Calculated properties

(110) surface of silicon with every outermost atom terminated by a single hydrogen atom, etch step (*Si)(*SiH)SiF2 + HCl(g) → (*SiH)SiClF2 + *SiH (HCl breaking the Si-Si back bond; once the site has reacted with 1 HF), 1.25 nm² cell | HSE06-D3(BJ)//r2SCAN+rVV10 with a ωB97M-V cluster correction (remark: not checked against measurements) | reactant adsorption energy (negative if bound): -0.22 eV | energy change on forming the product from the separated reactants: -1.57 eV
hydroxylated α-cristobalite SiO2(101) with 4.9 single silanols per nm², etch step (*O)SiF3 + HF(g) → *OH + SiF4(g) (HF breaking the last Si-O back bond, with a neighbouring group of the surface as the proton's relay; once the site has reacted with 2 HF), 1.63 nm² cell | HSE06-D3(BJ)//r2SCAN+rVV10 (remark: not checked against measurements) | adsorption energy before reaction (negative if bound): -0.66 eV | reaction energy ΔE = E(separated products) − E(separated reactants): -0.07 eV | reaction energy from the separated reactants to the separated products, at the best site found: -0.11 eV | reaction energy from the separated reactants to the adsorbed products, before desorption: -0.40 eV | product desorption energy: 0.33 eV